DFT results

amorphous InGaZnO4 of low density (5.24 g/cm³), O atom (bonded to 3 In and 1 Ga at 1.86 to 2.36 Å), defect-free, quenched sample 5 by r2SCAN with semicore states (remark: such values missed their lab check; a learned potential made the glass) → C_Q (e²qQ/h) of ¹⁷O 2.29 MHz
non-crystalline In–Ga–Zn oxide with [In]:[Ga]:[Zn] = 3:1:2, O atom (bonded to 3 In and 1 Zn; 2.94 Å from the defect) at interstitial H (charge +1; as a hydroxyl; nearest metals In at 2.4 Å, In at 2.6 Å, In at 2.8 Å, In at 2.9 Å and In at 3.4 Å) by r2SCAN (remark: such values missed their lab check; a learned potential made the glass) → C_Q (e²qQ/h) of ¹⁷O -2.81 MHz, EFG asymmetry parameter η 0.53